DFT (PBEsol) gives magnesium sulphide in P4_2/mnm, no. 136 a calculated energy gap of 3.28 eV.

HSE06 hybrid DFT gives the (010) facet of CdHgZn3Te5 in Cm, no. 8 (6.6 Å film) a calculated energy gap of 2.23 eV.

mBEEF gives the (11-20) surface of Ba2AuP in R-3m (18.5 Å film) a calculated energy gap of 0.80 eV.

HISS predicts that the (100) facet of shcherbinaite (vanadium(V) oxide) (7.1 Å film) has a calculated energy gap of 4.18 eV. In experiments on bulk V2O5 (orthorhombic, Pmmn), the optical gap is 2.2 eV (single crystal, optical absorption edge).

MS1 predicts that Pt4Te3Se5 in Pm has a calculated energy gap of 0.00 eV.

r2SCAN+D3(BJ)-ATM+SOC predicts that the (001) surface of AuBiTe in P213 (13.8 Å film) has a calculated energy gap of 0.00 eV.

r2SCAN+D3(BJ) predicts that a sheet of SnGeS2Se2 in Cm, no. 8 (2 layers) has a calculated energy gap of 0.56 eV.

AM05 predicts that the (100) facet of La2PdO2 in I4/mmm, no. 139 (7.9 Å film) has a calculated energy gap of 0.35 eV.